DFT results

Calculations on InGaO3 [R3c] with SevenNet-l3i5+D3(BJ) (machine-learned potential) yield a mixing energy relative to In₂O₃ and Ga₂O₃ in the R3̄c structure of 21.53 meV per atom.

Calculations on ordered In₁.₅Ga₀.₅O₃ [R3] with LDA (remark: doubtful: it includes the strain energy of another functional's geometry) yield a mixing energy relative to In₂O₃ and Ga₂O₃ in the R3̄c structure of 15.02 meV per atom.